First-principles data

With PBEsol, we obtain for a (110) slab of AlMn2Mo (~8 Å thick, outermost Al replaced by Ga) a mean density of states in a window of roughly ±0.2 eV centred on EF of 0.809 states/eV per atom, a degree of spin polarisation around EF of -29.15 % and a largest local magnetic moment (spin contribution) of 1.982 Bohr magnetons.
Calculations on a (11-20)-oriented GaNi2Ca surface [P63/mmc, hexagonal] (10.2 Å thick film) with HSE06 (remark: doubtful) yield a mean density of states in a window of roughly ±0.2 eV centred on EF of 0.581 states/eV per atom.
Calculations on a (001)-oriented WNbB surface [Cmcm, orthorhombic] (6.3 Å thick film) with r2SCAN yield a mean density of states in a window of roughly ±0.2 eV centred on EF of 0.482 states/eV per atom.
With PBEsol, we obtain for a (110)-oriented Al2RhTa surface [P4/mmm, tetragonal] (12.4 Å thick film) (remark: doubtful) a mean density of states in a window of roughly ±0.2 eV centred on EF of 0.486 states/eV per atom.
Calculations on a (10-10)-oriented AuNiBa6 surface [P-31c, trigonal] (13.3 Å thick film) with PBEsol yield a mean density of states in a window of roughly ±0.2 eV centred on EF of 0.899 states/eV per atom.
With HSEsol, we obtain for a (110)-oriented Pt3V2 surface [I4/mmm, tetragonal] (5.7 Å thick film) a mean density of states in a window of roughly ±0.2 eV centred on EF of 0.869 states/eV per atom.
With HSE06, we obtain for the (101) surface of LaRhAsF [P4/nmm] (10.9 Å film) a mean density of states in a window of roughly ±0.2 eV centred on EF of 0.198 states/eV per atom.
With HSE06, we obtain for a (101) slab of IrNb (~9 Å thick, outermost Nb replaced by Ta) a mean density of states in a window of roughly ±0.2 eV centred on EF of 0.634 states/eV per atom.
With HSE06, we obtain for a (110)-oriented Mo5W4Zr surface [P4/mmm, tetragonal] (4.5 Å thick film) a mean density of states in a window of roughly ±0.2 eV centred on EF of 0.789 states/eV per atom.
With LDA, we obtain for a freestanding sheet of NbS2 [P-6m2, hexagonal] (thickness 1 layer) a mean density of states in a window of roughly ±0.2 eV centred on EF of 0.864 states/eV per atom.
Calculations on a (10-10)-oriented PdRhIr surface [P-3m1, trigonal] (4.7 Å thick film) with LDA yield a mean density of states in a window of roughly ±0.2 eV centred on EF of 1.575 states/eV per atom.
Calculations on a (100)-oriented FeLaSi2 surface [Cmcm, orthorhombic] (8.2 Å thick film) with HSE06 yield a mean density of states in a window of roughly ±0.2 eV centred on EF of 0.300 states/eV per atom, a degree of spin polarisation around EF of 28.86 % and a largest local magnetic moment (spin contribution) of 2.968 Bohr magnetons.